DFT results

Compound & Space group & System & Theory & Remark & Result \\
\hline
trigonal NbVMo & P3m1 & - & DFT-r2SCAN & - & density of states N(E) averaged over approximately EF ± 0.2 eV 1.058 states/eV per atom; mean magnitude of the group velocity on the Fermi surface 4.111 10⁵ m/s; Drude plasma energy ħω_p averaged over directions 6.781 eV; ωp (basal plane) 6.828 eV; ħω_p,c 6.687 eV; orientationally averaged ρλ figure of merit 5.870 10⁻¹⁶ Ω m² \\
Sr3ZnIn2 & P4/mmm & - & DFT-r2SCAN & - & volume 32.1 Å3/atom \\
trigonal potassium sodium hexafluorosilicate & P312 & - & DFT-r2SCAN & without LO-TO splitting & maximum zone-center phonon frequency (no LO-TO splitting) 717 cm⁻¹ \\
tetragonal InCu2SiS4 & I-42m & constrained to the AuCu2SiS4 lattice & TM & - & density of states N(E) averaged over approximately EF ± 0.2 eV 0.247 states/eV per atom \\
hexagonal barium bromide & P-62m & -1.5% [1-100] uniaxial strain & DFT-r2SCAN & without LO-TO splitting & maximum zone-center phonon frequency (no LO-TO splitting) 141 cm⁻¹ \\
tetragonal diplatinum silicide & - & - & DFT-PBEsol & without LO-TO splitting & maximum zone-center phonon frequency (no LO-TO splitting) 341 cm⁻¹ \\
RbZnP & P63/mmc & - & DFT-PBEsol & doubtful & total (electronic + ionic) dielectric constant 12.4 \\
tetragonal BaCuSnGe2 & I4mm & - & DFT-PBEsol & - & c-axis resistivity scaling figure of merit (ρ0λ) 55.68 10⁻¹⁶ Ω m² \\
CaAlSb & I4/mmm & - & DFT-PBEsol & - & volume 24.6 Å3/atom \\
tetragonal SrFe2PAs & I4mm & - & DFT-r2SCAN & - & elastic constant C33 91.74 GPa; elastic constant C44 49.33 GPa; ν (Hill average) 0.257; longitudinal sound velocity vl (polycrystalline) 5.266 km s⁻¹; transverse sound velocity vt of the polycrystalline aggregate 3.010 km s⁻¹; Debye characteristic temperature from elastic data 386.1 K \\
SrCa2P2 & P-3m1 & - & DFT-PBEsol & without LO-TO splitting & maximum zone-center phonon frequency (no LO-TO splitting) 263 cm⁻¹ \\
monoclinic Ti2V2CN3 & Pm & - & DFT-PBEsol & - & E_f -1.37 eV atom⁻¹ \\
orthorhombic Eu2Ag2Al & Immm & - & HISS & - & density of states N(E) averaged over approximately EF ± 0.2 eV 0.443 states/eV per atom; degree of spin polarisation around EF -9.32 %; maximum local spin moment 7.028 Bohr magnetons \\
Ge2SeS2 & Cc & - & DFT-PBEsol & doubtful & a 7.242 angstrom \\
stannite Cu2CdSnTe4 & - & uniaxial [001] strain of +1.6%, laterally clamped & MACE-MPA-0 (machine-learned potential) & - & ΔE vs. the undeformed cell 1.301 meV per atom; uniaxial tensile stress (negative in compression) 0.828 GPa \\
Li2GaScO4 & I-4 & - & DFT-HSE06 & - & ρ 3.454 g/cm³; mean NN distance 1.908 angstrom; a 4.512 angstrom; lattice parameter c 9.096 angstrom; average Sc-site bond length (4 nearest neighbors) 1.976 angstrom \\